Relaxed structures from a DFT study of S on Te's site at the perfect screw dislocation in ZnTe (F-43m)

They can include metastable forms and reference structures, such as a clean host or a free molecule. Learned potentials proposed many of the starting structures, and made any amorphous part.

The defect in the dipole's cell (STe287Zn288, charge -1, net moment 1 μB), relaxed in r2SCAN:
576
Lattice="22.9788 -21.1906 2.1604 22.2197 21.1906 -2.162 0 0 17.2967" pbc="T T T"
Zn 32.449 11.052 -1.013
Te 14.895 10.089 -0.881
Te 29.927 10.234 -0.798
Zn 17.399 10.963 -0.699
Te 17.397 13.603 -0.691
Zn 27.397 14.593 -0.663
Te 19.936 6.57 -0.569
Te 27.439 6.667 -0.592
Te 22.418 10.133 -0.603
Zn 24.909 11.044 -0.63
Te 24.904 13.694 -0.578
Zn 19.883 14.513 -0.571
Zn 22.425 7.484 -0.533
Zn 19.966 3.923 -0.382
Zn 27.462 4.017 -0.393
Te 19.864 17.156 -0.424
Zn 22.336 18.077 -0.38
Te 22.24 20.72 -0.096
Zn 17.655 0.373 0.046
Zn 25.056 0.464 0.005
Te 15.211 -0.557 0.143
Zn 32.259 0.89 0.205
Zn 22.706 -3.119 0.324
Te 6.105 3.158 0.341
Te 27.748 -3.933 0.425
Zn 30.254 -3.029 0.505
Zn 38.676 3.811 0.521
Zn 15.234 -3.174 0.555
Zn 8.555 4.107 0.636
Te 32.833 -7.47 0.84
Te 8.595 6.729 0.758
Te 36.112 2.985 0.88
Zn 12.748 -6.67 0.967
Te 12.744 -4.037 0.968
Zn 35.58 0.308 0.954
Zn 33.716 7.509 1.016
Te 11.118 10.156 1.011
Zn 35.355 -6.633 1.129
Te 35.371 -3.997 1.083
Zn 11.129 7.508 1.119
Te 33.713 10.16 1.11
Zn 13.635 11 1.243
Te 10.225 -7.486 1.255
Zn 31.281 4.093 1.267
Te 31.194 6.723 1.305
Te 13.691 2.947 1.407
Te 16.166 6.533 1.441
Zn 28.671 11.088 1.398
Zn 7.664 -3.084 1.548
Te 18.66 10.083 1.48
Te 26.176 10.186 1.524
Te 28.673 13.737 1.472
Zn 16.135 14.494 1.455
Zn 37.855 -3.136 1.551
Zn 16.179 3.871 1.63
Te 23.693 6.623 1.639
Zn 18.663 7.434 1.569
Zn 26.181 7.537 1.569
Zn 21.151 10.994 1.555
Te 21.147 13.642 1.588
Zn 23.634 14.554 1.601
Te 5.154 -3.943 1.666
Te 28.783 3.142 1.726
Te 21.246 3.052 1.817
Zn 23.723 3.976 1.822
Te 23.608 17.203 1.757
Te 37.861 -0.531 2.036
Te 7.421 -0.413 1.971
Zn 40.293 0.397 2.065
Zn 2.472 0.468 2.076
Te 18.909 -0.515 2.234
Te 26.282 -0.432 2.205
Zn 13.821 0.315 2.202
Zn 21.366 0.416 2.172
Zn 28.725 0.491 2.163
Zn 9.683 0.698 2.444
Te 21.6 -18.142 2.47
Zn 24.069 -17.21 2.454
Te 23.977 -3.991 2.509
Zn 18.971 -3.157 2.527
Zn 26.463 -3.067 2.545
Zn 4.832 4.043 2.516
Te 24.057 -14.564 2.635
Te 40.048 3.009 2.612
Zn 18.998 -13.78 2.717
Zn 26.541 -13.641 2.693
Te 26.551 -10.995 2.745
Zn 21.508 -10.205 2.721
Te 21.514 -7.554 2.688
Zn 24.003 -6.637 2.669
Te 16.496 -4.069 2.708
Te 31.597 -3.891 2.742
Te 19.017 -11.122 2.803
Te 29.059 -7.436 2.79
Zn 16.506 -6.708 2.823
Te 9.867 3.259 2.829
Te 16.502 -14.698 2.864
Zn 29.047 -10.082 2.873
Zn 32.164 0.825 2.905
Zn 14.011 -10.213 3.034
Zn 31.574 -6.545 2.951
Te 14.007 -7.568 3.093
Zn 35.014 4.022 3.085
Zn 11.504 -3.089 3.163
Zn 34.149 -3.11 3.213
Te 34.983 6.66 3.157
Te 36.609 -7.55 3.334
Te 34.364 -0.485 3.254
Te 12.394 6.586 3.339
Zn 32.45 11.052 3.315
Te 11.645 -0.496 3.429
Te 14.893 10.091 3.441
Zn 8.965 -6.577 3.465
Te 32.46 3.344 3.509
Zn 12.443 3.934 3.454
Zn 29.943 7.548 3.52
Te 29.939 10.198 3.527
Te 8.974 -3.918 3.637
Zn 14.91 7.443 3.561
Zn 17.397 10.963 3.623
Te 17.394 13.606 3.628
Te 39.106 -4.063 3.726
Te 27.448 6.668 3.725
Te 22.419 10.133 3.721
Zn 24.911 11.042 3.696
Te 24.905 13.692 3.747
Zn 27.399 14.593 3.663
Te 19.938 6.57 3.755
Zn 22.427 7.485 3.79
Zn 19.881 14.514 3.752
Zn 41.577 -3.151 3.91
Zn 3.87 -3.076 3.871
Te 17.485 3.001 3.858
Zn 19.966 3.923 3.943
Zn 27.495 4.024 3.86
Te 19.861 17.159 3.9
Zn 22.336 18.078 3.945
Te 25.009 3.106 3.995
Te 41.523 -0.51 4.216
Te 3.731 -0.429 4.2
Zn 6.164 0.541 4.19
Te 22.246 20.721 4.236
Te 30.149 -0.338 4.292
Zn 43.97 0.42 4.265
Zn 25.073 0.47 4.342
Te 22.616 -0.468 4.365
Zn 36.634 0.339 4.357
Zn 17.655 0.374 4.371
Te 15.211 -0.556 4.468
Te 25.349 -18.086 4.589
Zn 22.717 -3.11 4.647
Zn 20.308 -17.261 4.665
Te 20.238 -4.029 4.701
Te 27.777 -3.913 4.737
Te 6.103 3.157 4.665
Zn 22.786 -13.698 4.808
Te 25.289 -7.482 4.843
Zn 20.26 -6.674 4.848
Zn 30.28 -2.98 4.795
Te 20.299 -14.613 4.853
Te 27.811 -14.508 4.856
Te 22.791 -11.049 4.878
Zn 25.282 -10.131 4.897
Zn 27.787 -6.564 4.921
Zn 15.235 -3.173 4.879
Zn 38.759 3.884 4.861
Zn 17.775 -10.222 4.983
Te 17.772 -7.577 4.975
Zn 8.553 4.105 4.96
Zn 15.282 -13.74 5.065
Zn 30.298 -13.599 5.055
Te 30.311 -10.961 5.06
Te 36.284 2.968 5.099
Te 8.593 6.727 5.082
Te 15.276 -11.09 5.167
Te 32.83 -7.474 5.165
Zn 32.83 -10.122 5.288
Zn 12.749 -6.67 5.292
Te 12.745 -4.037 5.293
Te 11.115 10.152 5.336
Zn 11.126 7.505 5.443
Zn 33.725 7.525 5.367
Te 33.713 10.17 5.446
Zn 35.356 -6.652 5.467
Te 35.355 -4.024 5.457
Te 10.225 -7.486 5.582
Zn 13.634 10.988 5.572
Te 13.69 2.948 5.731
Te 31.204 6.711 5.675
Zn 28.679 11.075 5.715
Zn 31.179 4.074 5.762
Te 16.164 6.536 5.766
Te 18.659 10.081 5.801
Te 26.181 10.179 5.847
Te 28.676 13.727 5.793
Zn 16.134 14.476 5.783
Zn 37.851 -3.173 5.886
Zn 7.665 -3.084 5.873
Zn 18.663 7.433 5.891
Zn 26.188 7.53 5.893
Zn 21.15 10.993 5.879
Te 21.146 13.641 5.911
Zn 23.633 14.552 5.924
Te 5.155 -3.943 5.992
Zn 16.178 3.873 5.956
Te 23.697 6.623 5.962
Te 21.255 3.055 6.138
Te 28.723 3.157 6.064
Zn 23.736 3.978 6.134
Te 23.608 17.201 6.08
Te 7.419 -0.413 6.296
Te 37.873 -0.579 6.434
Zn 40.295 0.372 6.426
Zn 2.477 0.469 6.403
Zn 28.843 0.529 6.409
Te 26.376 -0.419 6.509
Zn 13.819 0.316 6.526
Zn 21.367 0.419 6.497
Te 18.911 -0.512 6.558
Te 21.604 -18.134 6.788
Zn 24.075 -17.207 6.776
Te 23.997 -3.977 6.83
Zn 9.681 0.697 6.769
Zn 4.831 4.042 6.841
Zn 18.974 -3.154 6.851
Zn 26.486 -3.061 6.858
Te 40.081 2.999 6.943
Te 24.059 -14.561 6.958
Zn 19.035 -13.748 7.046
Zn 26.543 -13.64 7.016
Zn 21.526 -10.188 7.046
Te 21.527 -7.538 7.011
Zn 24.017 -6.625 6.99
Te 16.498 -4.064 7.033
Te 19.036 -11.096 7.128
Te 26.55 -10.994 7.068
Te 29.055 -7.439 7.114
Zn 16.509 -6.703 7.149
Te 31.576 -3.893 7.065
Te 16.544 -14.644 7.185
Zn 29.045 -10.084 7.196
Te 9.864 3.258 7.153
Zn 31.567 -6.545 7.273
Zn 14.015 -10.205 7.365
Te 14.009 -7.561 7.421
Te 34.295 -0.505 7.379
Zn 35.044 3.915 7.373
Zn 11.503 -3.089 7.488
Te 34.993 6.579 7.459
Zn 34.105 -3.091 7.601
Te 36.608 -7.564 7.669
Te 12.392 6.585 7.663
Zn 32.45 11.055 7.65
Zn 8.965 -6.58 7.791
Te 11.644 -0.496 7.754
Zn 12.441 3.933 7.779
Te 14.889 10.09 7.773
Te 32.466 3.252 7.933
Zn 14.908 7.442 7.888
Zn 29.937 7.564 7.865
Te 29.937 10.208 7.861
Zn 17.398 10.951 7.947
Te 8.974 -3.92 7.962
Te 22.42 10.132 8.044
Zn 24.913 11.039 8.018
Te 17.397 13.59 7.951
Zn 27.401 14.585 7.986
Te 39.105 -4.083 8.058
Te 19.938 6.572 8.078
Te 27.447 6.667 8.058
Zn 22.428 7.483 8.114
Te 24.905 13.689 8.07
Zn 19.881 14.507 8.077
Zn 41.574 -3.159 8.239
Zn 3.871 -3.078 8.196
Te 17.49 3.003 8.181
Zn 27.467 4.025 8.226
Te 19.864 17.149 8.224
Zn 32.291 0.686 8.271
Te 24.995 3.101 8.324
Zn 19.973 3.925 8.266
Zn 22.335 18.074 8.268
Te 3.731 -0.431 8.528
Zn 6.164 0.54 8.517
Te 41.533 -0.521 8.562
Zn 43.976 0.418 8.6
Zn 25.106 0.462 8.637
Te 22.245 20.715 8.569
Te 22.638 -0.468 8.676
Te 30.017 -0.417 8.697
Zn 36.405 0.312 8.681
Zn 17.653 0.376 8.694
Te 15.21 -0.555 8.792
Te 25.347 -18.086 8.915
Zn 20.33 -17.264 8.999
Te 20.241 -4.029 9.024
Zn 22.721 -3.11 8.967
Te 6.101 3.156 8.99
Zn 22.792 -13.699 9.136
Te 27.758 -3.934 9.068
Te 20.309 -14.614 9.182
Te 27.81 -14.509 9.181
Te 22.792 -11.05 9.204
Zn 25.282 -10.136 9.223
Te 25.282 -7.489 9.169
Zn 20.26 -6.675 9.172
Zn 27.778 -6.583 9.248
Zn 15.235 -3.172 9.204
Zn 30.277 -3.074 9.166
Zn 38.764 3.854 9.18
Zn 17.772 -10.227 9.309
Te 17.771 -7.58 9.299
Zn 8.551 4.105 9.286
Zn 15.284 -13.757 9.39
Zn 30.296 -13.601 9.379
Te 30.307 -10.964 9.384
Te 36.278 2.946 9.436
Te 8.591 6.727 9.407
Te 15.272 -11.105 9.493
Te 32.823 -7.479 9.489
Zn 32.826 -10.125 9.612
Zn 12.748 -6.668 9.619
Te 12.744 -4.035 9.619
Zn 33.738 7.48 9.68
Te 11.112 10.152 9.661
Zn 35.349 -6.663 9.8
Te 35.347 -4.039 9.796
Zn 11.125 7.505 9.768
Te 33.717 10.137 9.763
Te 10.225 -7.485 9.911
Zn 13.628 10.996 9.903
Te 31.203 6.706 10.012
Te 13.69 2.947 10.054
Te 16.165 6.533 10.089
Te 18.658 10.081 10.129
Zn 28.677 11.072 10.052
Te 28.674 13.725 10.122
Zn 16.133 14.46 10.101
Zn 37.84 -3.177 10.21
Zn 7.664 -3.086 10.198
Zn 31.185 4.08 10.166
Zn 18.662 7.433 10.216
Zn 26.183 7.531 10.224
Te 26.178 10.179 10.174
Zn 21.15 10.992 10.202
Te 21.146 13.639 10.236
Zn 23.633 14.551 10.247
Te 5.156 -3.949 10.315
Zn 16.178 3.871 10.277
Te 23.696 6.619 10.288
Te 28.724 3.145 10.409
Te 23.608 17.199 10.404
Te 21.256 3.053 10.465
Zn 23.739 3.973 10.474
Te 7.421 -0.415 10.62
Te 37.808 -0.581 10.693
Zn 40.24 0.36 10.742
Zn 2.474 0.468 10.731
Te 26.328 -0.432 10.849
Zn 21.373 0.416 10.807
Zn 28.773 0.522 10.817
Te 18.915 -0.514 10.876
Zn 13.818 0.315 10.851
Te 21.608 -18.138 11.128
Zn 24.076 -17.209 11.107
Zn 9.682 0.696 11.094
Te 23.983 -3.986 11.156
Zn 18.973 -3.156 11.173
Zn 26.471 -3.075 11.19
Zn 4.83 4.041 11.169
Te 24.059 -14.564 11.287
Zn 26.542 -13.644 11.343
Te 21.52 -7.546 11.337
Zn 24.009 -6.633 11.317
Te 40.051 2.984 11.287
Zn 19.027 -13.76 11.371
Te 26.548 -10.999 11.395
Zn 21.52 -10.195 11.371
Te 29.048 -7.447 11.441
Te 16.497 -4.068 11.356
Te 31.572 -3.912 11.415
Te 16.537 -14.667 11.51
Te 19.03 -11.106 11.453
Zn 29.043 -10.09 11.523
Zn 16.507 -6.708 11.474
Te 9.866 3.257 11.477
Zn 31.562 -6.564 11.604
Zn 14.011 -10.215 11.689
Te 14.007 -7.571 11.745
Te 34.258 -0.497 11.749
Zn 35.043 3.884 11.743
Zn 11.502 -3.09 11.814
Te 34.985 6.556 11.793
Zn 34.104 -3.089 11.93
Te 36.597 -7.556 12.009
Te 12.393 6.585 11.987
Zn 32.45 11.036 11.966
Zn 8.963 -6.58 12.118
Te 11.644 -0.497 12.08
Zn 12.442 3.933 12.103
Te 14.893 10.087 12.094
Zn 14.91 7.439 12.211
Zn 29.94 7.538 12.211
Te 29.937 10.189 12.191
Te 8.973 -3.921 12.288
Te 32.458 3.256 12.346
Zn 17.398 10.961 12.275
Zn 24.907 11.041 12.343
Te 17.395 13.601 12.282
Zn 27.395 14.595 12.306
Te 39.112 -4.107 12.358
Te 19.935 6.569 12.402
Te 27.443 6.664 12.388
Zn 22.424 7.483 12.437
Te 22.416 10.131 12.368
Te 24.903 13.691 12.394
Zn 19.88 14.511 12.4
Zn 3.869 -3.078 12.517
Te 17.485 2.999 12.503
Te 19.86 17.153 12.548
Zn 41.569 -3.16 12.557
Zn 19.966 3.922 12.589
Zn 27.497 4.024 12.584
Zn 22.332 18.073 12.591
Zn 32.268 0.692 12.673
Te 25.011 3.102 12.661
Zn 6.167 0.541 12.84
Te 41.496 -0.53 12.876
Te 3.735 -0.431 12.851
Zn 43.941 0.408 12.919
Te 22.243 20.715 12.88
Te 22.611 -0.474 13.002
Te 29.991 -0.424 13.043
Zn 36.425 0.291 13.021
Zn 17.655 0.371 13.014
Zn 25.066 0.464 12.973
Te 15.21 -0.559 13.114
Te 25.346 -18.088 13.246
Zn 20.303 -17.279 13.332
Te 20.233 -4.036 13.349
Zn 22.712 -3.116 13.294
Te 6.105 3.156 13.315
Te 27.743 -3.942 13.398
Te 20.296 -14.626 13.509
Te 27.809 -14.511 13.507
Zn 22.781 -13.707 13.462
Te 22.785 -11.058 13.53
Zn 25.275 -10.143 13.549
Te 25.275 -7.496 13.496
Zn 20.253 -6.682 13.497
Zn 15.233 -3.176 13.527
Zn 30.256 -3.079 13.502
Zn 38.684 3.827 13.53
Zn 17.765 -10.237 13.633
Te 17.765 -7.589 13.624
Zn 27.771 -6.59 13.576
Zn 8.554 4.106 13.61
Zn 15.272 -13.774 13.715
Zn 30.295 -13.602 13.705
Te 30.307 -10.965 13.711
Te 8.594 6.728 13.731
Te 15.267 -11.119 13.817
Te 32.82 -7.48 13.819
Te 36.21 2.912 13.833
Zn 32.826 -10.126 13.939
Zn 12.746 -6.676 13.943
Te 12.743 -4.042 13.942
Zn 33.711 7.473 14.006
Te 11.118 10.154 13.985
Zn 35.331 -6.622 14.133
Te 35.331 -3.994 14.139
Zn 11.128 7.506 14.092
Te 33.711 10.128 14.087
Te 10.224 -7.499 14.231
Zn 13.635 10.995 14.22
Te 13.69 2.947 14.378
Te 16.166 6.532 14.413
Te 31.198 6.661 14.358
Zn 28.666 11.092 14.359
Te 28.671 13.74 14.439
Zn 16.138 14.495 14.435
Zn 37.864 -3.153 14.476
Zn 7.663 -3.083 14.521
Zn 18.663 7.433 14.541
Te 18.659 10.082 14.453
Te 26.174 10.183 14.495
Zn 21.15 10.993 14.527
Te 5.154 -3.943 14.637
Zn 16.179 3.87 14.602
Te 23.689 6.621 14.611
Zn 26.176 7.533 14.551
Te 21.146 13.641 14.56
Zn 23.632 14.553 14.572
Zn 31.271 4.017 14.684
Te 23.607 17.202 14.728
Te 21.246 3.05 14.787
Te 28.759 3.15 14.766
Zn 23.724 3.975 14.792
Te 7.422 -0.413 14.945
Zn 40.125 0.295 15.045
Zn 2.472 0.467 15.05
Te 37.722 -0.647 15.053
Zn 21.36 0.414 15.137
Zn 28.733 0.53 15.143
Te 18.905 -0.519 15.202
Te 26.295 -0.435 15.17
Zn 13.822 0.315 15.174
Zn 24.062 -17.215 15.433
Zn 9.684 0.697 15.417
Te 21.591 -18.147 15.456
Te 23.975 -3.991 15.482
Zn 18.968 -3.161 15.499
Zn 26.462 -3.074 15.52
Zn 4.832 4.043 15.49
Te 24.053 -14.568 15.612
Zn 24.002 -6.639 15.643
Te 40.019 2.949 15.606
Zn 19.008 -13.775 15.697
Zn 26.537 -13.645 15.668
Te 26.547 -10.999 15.719
Zn 21.51 -10.204 15.697
Te 21.513 -7.554 15.662
Te 16.492 -4.075 15.681
Te 31.577 -3.89 15.734
Te 16.518 -14.689 15.837
Te 19.02 -11.119 15.779
Zn 29.043 -10.085 15.847
Te 29.052 -7.44 15.767
Zn 16.502 -6.715 15.798
Te 9.867 3.258 15.802
Zn 31.566 -6.544 15.928
Zn 14.006 -10.227 16.013
Te 14.003 -7.581 16.069
Zn 11.503 -3.09 16.135
Te 34.933 6.515 16.121
Zn 34.077 -2.918 16.229
Te 34.151 -0.3 16.174
Zn 34.67 3.848 16.19
Te 36.613 -7.558 16.312
Te 12.395 6.585 16.312
Zn 8.964 -6.579 16.436
Te 11.646 -0.497 16.402
Zn 12.443 3.933 16.427
Zn 14.911 7.441 16.535
Zn 29.918 7.602 16.492
Te 8.974 -3.919 16.609
S 32.379 3.222 16.614
Te 39.104 -4.07 16.693
Zn 3.869 -3.077 16.842
Te 17.486 2.999 16.829
Zn 41.568 -3.16 16.887
Te 24.984 3.101 16.977
Te 41.504 -0.518 17.166
Te 3.732 -0.43 17.173
Zn 43.951 0.411 17.23
Zn 6.165 0.542 17.163
Te 22.602 -0.477 17.329
Te 29.956 -0.395 17.326
Te 25.348 -18.088 17.565
Zn 20.27 -17.294 17.657
Te 20.227 -4.042 17.674
Te 20.285 -14.638 17.832
Te 27.811 -14.509 17.83
Zn 22.772 -13.713 17.785
Te 25.276 -7.495 17.819
Zn 20.246 -6.69 17.822
Te 22.782 -11.063 17.853
Zn 25.273 -10.143 17.872
Te 17.758 -7.602 17.948
Zn 27.771 -6.581 17.898
Zn 15.24 -13.817 18.035
Zn 30.298 -13.597 18.028
Te 30.312 -10.959 18.033
Zn 17.747 -10.254 17.957
Te 15.248 -11.15 18.141
Zn 32.832 -10.118 18.261
